| crystal | space group | system | functional | remark | hole eff. mass (directional harmonic avg.) [m_e] |
|---|---|---|---|---|---|
| C13H12N2O2 | P-1 | +2.4% biaxial strain in the (001) plane | rVV10 | doubtful | 4.426 |
| ordered Mg₀.₄Cd₀.₆S | No. 119 | - | PBEsol | - | 0.465 |